DFT results

When the recoil ejection of Mo from the surface of (110)-oriented molybdenum with 3.6 × 10¹⁴ sulfur atoms/cm² added to its bare surface (outward normal kick of 8.081 eV, Mo site with 10 Mo-Mo and 1 Mo-S bonds to the surface, 1.68 Å down from the uppermost atom, 0.84 nm² surface cell at 0 K, one trajectory) is calculated with r2SCAN molecular dynamics, the instantaneous Ek of Mo in the surface-normal direction at 135.73 fs is 1.11 eV, the instantaneous Ek of Mo in the surface-normal direction at 173.95 fs is 0.76 eV and the instantaneous Ek of Mo in the surface-normal direction at 216.42 fs is 0.59 eV.